Computed values

At the r2SCAN level, CaTiGa in P4/nmm shows a formation energy per atom of -0.32 eV/atom. At the PBEsol level, Hg2ZnTe3 in Imm2 shows a formation energy per atom of -0.23 eV/atom. According to MACE-MPA-0 (machine-learned potential), MoAlGe in P3212 (on the lattice of MoSiGe) (remark: without LO-TO splitting) has a maximum zone-center phonon frequency (no LO-TO splitting) of 345 cm-1. According to PBEsol, NiPtF6 in R-3 (-0.75% biaxial strain in the (10-10) plane) has a frequency of the lowest Γ-point optical mode (negative values denote imaginary frequencies) of 154.2 cm-1.